First-principles data

Q: What does r²SCAN on HSE06 geometries give for Ga(Al)-Cu(i) in alpha-aluminium oxide [R-3c, No. 167] (charge +2, spin 1/2, about C1 symmetry, nucleus: Al with 6 O at 1.81 to 2.00 Å and 1 Cu at 2.24 Å, 2.24 Å from the atom with the most spin)?
A: The quadrupole coupling eQVzz/h of ²⁷Al is -1.93 MHz and the net spin on the atom (in its Voronoi cell) is -0.003 electrons.